Simulation summary

Within MACE-MPA-0 (machine-learned potential), Cu2InGaTe4 [I-4] (+2.25% biaxial strain in the (110) plane) (remark: without LO-TO splitting) is found to have a highest phonon wavenumber at q = 0 (without LO–TO splitting) of 172 1/cm.
Within r²SCAN, distrontium cuprate [Immm] (+2% isotropic strain within the (010) plane) (remark: without LO-TO splitting) is found to have a highest phonon wavenumber at q = 0 (without LO–TO splitting) of 559 1/cm.
Cs3SO4H [P-43m] was studied in HSE06 (remark: without LO-TO splitting), where its highest phonon wavenumber at q = 0 (without LO–TO splitting) equals 1104 1/cm.
BaHOCl [P6$_{3}$mc] (cell parameters taken from BaHOBr) was studied in r²SCAN (remark: without LO-TO splitting), where its highest phonon wavenumber at q = 0 (without LO–TO splitting) equals 3755 1/cm.
Within SG4, NaCuS [P-6m2] (remark: without LO-TO splitting) is found to have a highest phonon wavenumber at q = 0 (without LO–TO splitting) of 284 1/cm.
Within HSE06, ordered Hf$_{1.5}$Zr$_{0.5}$Sn [P$\bar{4}$m2] (remark: without LO-TO splitting) is found to have a highest phonon wavenumber at q = 0 (without LO–TO splitting) of 236 1/cm.
Within PBEsol, ZrMo$_{2}$SiC$_{4}$ [P3m1] (-1% isotropic strain within the (10$\bar{1}$0) plane) (remark: without LO-TO splitting) is found to have a highest phonon wavenumber at q = 0 (without LO–TO splitting) of 768 1/cm.
Within r²SCAN, K$_{2}$Na$_{2}$SnO$_{4}$ [C2/m] (cell parameters taken from K$_{2}$Na$_{2}$PbO$_{4}$) (remark: without LO-TO splitting) is found to have a highest phonon wavenumber at q = 0 (without LO–TO splitting) of 503 1/cm.